[r2SCAN] GdGe2Ni (Cmcm, No. 63): atomic volume = 17.8 Å3/atom
[PBE] Al2LiMgNiY (Cmcm, No. 63): atomic volume = 19.0 Å3/atom